Computed values

When GdCuAs2 (space group P4/nmm) is calculated with r2SCAN, the states at the Fermi level is 0.22 per eV per atom. When Y3Rh2Pd (space group P4/mmm, no. 123) is calculated with r2SCAN, the states at the Fermi level is 0.55 per eV per atom. We ran r2SCAN on Cr5NiIr6 (space group Immm, no. 71) and found that its states at the Fermi level is 0.80 per eV per atom. When Zr3CuZn2 (space group P4/mmm) is calculated with r2SCAN, the states at the Fermi level is 0.90 per eV per atom. We ran r²SCAN+rVV10 on PuCdSb2 (space group P4/nmm, no. 129) and found that its states at the Fermi level is 0.57 per eV per atom. We ran r²SCAN+rVV10 on IrVTe4 (space group Pmn21) and found that its states at the Fermi level is 0.30 per eV per atom. We ran r2SCAN on VPd5Pt5 (space group P1) and found that its states at the Fermi level is 1.02 per eV per atom. When CaZrIr (space group P4/nmm) is calculated with r2SCAN, the states at the Fermi level is 1.20 per eV per atom. When MgPdSn (space group Pnma, no. 62) is calculated with r2SCAN, the states at the Fermi level is 0.28 per eV per atom. We ran r2SCAN on WPd5Cu4 (space group P4/mmm) and found that its states at the Fermi level is 0.50 per eV per atom. When LaRhSn2 (space group Cmcm, no. 63) is calculated with r2SCAN, the states at the Fermi level is 0.45 per eV per atom. We ran r2SCAN on BaBiO3 (space group C2/m) and found that its states at the Fermi level is 0.14 per eV per atom. We ran r2SCAN on La6Ga2Ge (space group Immm, no. 71) and found that its states at the Fermi level is 0.87 per eV per atom. We ran r2SCAN on SmTl (space group P4/mmm) and found that its states at the Fermi level is 0.58 per eV per atom. When CaPt2Zn9 (space group I41/amd) is calculated with r2SCAN, the states at the Fermi level is 0.49 per eV per atom. When Y5Ni2Te (space group I4/mcm, no. 140) is calculated with r2SCAN, the states at the Fermi level is 0.77 per eV per atom. We ran r2SCAN on BaIn4 (space group I4/mmm, no. 139) and found that its states at the Fermi level is 0.19 per eV per atom. When Ba3Sr3Ag2Au (space group P-62m, no. 189) is calculated with r2SCAN, the states at the Fermi level is 0.88 per eV per atom. When Ba2SrMgIn2 (space group Pmc21, no. 26) is calculated with r2SCAN, the states at the Fermi level is 1.05 per eV per atom. When La4Rh3 (space group R-3m, no. 166) is calculated with r2SCAN, the states at the Fermi level is 0.36 per eV per atom. We ran r2SCAN on Sc2MgH2 (space group I4/mmm, no. 139) and found that its states at the Fermi level is 0.33 per eV per atom. When TaV8W3 (space group P3m1, no. 156) is calculated with r2SCAN, the states at the Fermi level is 0.53 per eV per atom. When BaGa7 (space group C2/m, no. 12) is calculated with r2SCAN, the states at the Fermi level is 0.25 per eV per atom. When ThMn2Si2 (space group I4/mmm, no. 139) is calculated with r2SCAN, the states at the Fermi level is 0.36 per eV per atom.